DFT results

At the r²SCAN level, Sc2SnN (space group P63/mmc, #194) shows a lowest formation energy of an A_B + B_A antisite defect pair of 5.04 eV.
At the r2SCAN+rVV10 level, Bi4Te5S (space group Cm, #8) shows a lowest formation energy of an A_B + B_A antisite defect pair of 1.15 eV.
According to r2SCAN+rVV10, LiBiS2 (space group R-3m, #166) has a lowest formation energy of an A_B + B_A antisite defect pair of 0.52 eV.
According to r2SCAN+rVV10, Bi2SnTe4 (space group R-3m, #166) has a lowest formation energy of an A_B + B_A antisite defect pair of 0.25 eV.
According to r2SCANh, fluorite-type PtAl2 (space group Fm-3m) (elements: metals) has a lowest formation energy of an A_B + B_A antisite defect pair of 3.38 eV.
At the r²SCAN level, Sr3AlGe2 (space group Pnma, #62) shows a lowest formation energy of an A_B + B_A antisite defect pair of 0.70 eV.
At the r²SCAN level, Pr3NiSn2 (space group Pnma, #62) (remark: another defect is cheaper) shows a lowest formation energy of an A_B + B_A antisite defect pair of 1.52 eV.
At the r²SCAN level, HoIr (space group Pm-3m, #221) shows a lowest formation energy of an A_B + B_A antisite defect pair of 4.78 eV.
At the r²SCAN level, Heusler Ni2MnGe shows a lowest formation energy of an A_B + B_A antisite defect pair of 0.76 eV.
At the r²SCAN level, LiTbSe2 (space group R-3m, #166) shows a lowest formation energy of an A_B + B_A antisite defect pair of 0.71 eV.
At the r2SCAN+rVV10 level, AgAlGeSe4 (space group I-4) shows a lowest formation energy of an A_B + B_A antisite defect pair of 0.30 eV.
At the r²SCAN level, YMn2Ge2 (space group I4/mmm, #139) shows a lowest formation energy of an A_B + B_A antisite defect pair of 2.39 eV.
According to r²SCAN, YZrN2 (space group R-3m, #166) has a lowest formation energy of an A_B + B_A antisite defect pair of 0.48 eV.
According to r²SCAN, Fe5Co3 (space group Im-3m, #229) has a lowest formation energy of an A_B + B_A antisite defect pair of 0.06 eV.
According to r²SCAN, Cu2Ga2Te3S (space group C2, #5) has a lowest formation energy of an A_B + B_A antisite defect pair of 0.84 eV.
According to r2SCAN+rVV10, CsCuHfTe3 (space group Cmcm, #63) (elements: metals) (remark: another defect is cheaper) has a lowest formation energy of an A_B + B_A antisite defect pair of 1.68 eV.
At the r2SCAN+rVV10 level, Nb3Sb2Te5 (space group I-43m) shows a lowest formation energy of an A_B + B_A antisite defect pair of -0.04 eV.
According to HSE06, Cu2InGaS4 (space group I-4) (elements: metals) has a lowest formation energy of an A_B + B_A antisite defect pair of 0.08 eV.
At the r²SCAN level, Ca3RhSn3 (space group C2/m, #12) shows a lowest formation energy of an A_B + B_A antisite defect pair of 1.61 eV.
At the r²SCAN level, Y2ZrO5 (space group P21/c, #14) (elements: metals) shows a lowest formation energy of an A_B + B_A antisite defect pair of 0.26 eV.
According to r²SCAN, Nb6Co7 mu phase has a lowest formation energy of an A_B + B_A antisite defect pair of 0.58 eV.
At the r2SCAN+rVV10 level, NaLiS (space group P4/nmm) (elements: metals) shows a lowest formation energy of an A_B + B_A antisite defect pair of 1.01 eV.
According to r2SCAN+rVV10, SrNi4Bi12 (space group Im-3, #204) has a lowest formation energy of an A_B + B_A antisite defect pair of 1.27 eV.
According to r2SCAN+rVV10, InHf4S8 (space group R-3m, #166) has a lowest formation energy of an A_B + B_A antisite defect pair of 2.96 eV.